Computed values

When zinc-blende aluminum antimonide (uniaxial strain ε = -3% along [111]) is calculated with PET-OMat-S (machine-learned potential), the strain energy per atom is 7.604 meV per atom and the σ_uniaxial (tensile > 0) is -2.702 GPa.